polar orthorhombic Hf0.5Zr0.5O2 (space group 29) with a cation-site Ti fraction of 6.25%, (001) thin film under +1% biaxial strain, one quasirandom Hf15Zr15Ti2O64 supercell
functional: r2SCAN+rVV10
mean Z* of Ti: 5.27 e
mean Z* of Hf: 5.27 e
mean Z* of Zr: 5.35 e
mean Z* of O: -2.65 e

tetragonal (P42/nmc) ZrO2 with Ti on 6.25% of the cation sites, clamped to the polar phase's (001) plane at -2% biaxial strain, in its own lowest orientation, one quasi-random Zr30Ti2O64 cell
functional: r2SCAN+rVV10
mean Z* of Ti: 5.15 e
mean Z* of Zr: 5.44 e
mean Z* of O: -2.71 e

polar orthorhombic HfO2 (space group 29) with a cation-site Ti fraction of 12.5%, (111) thin film under +2% biaxial strain, one quasirandom Hf28Ti4O64 supercell
functional: r2SCAN+rVV10
mean Z* of Ti: 5.36 e
mean Z* of Hf: 5.26 e
mean Z* of O: -2.64 e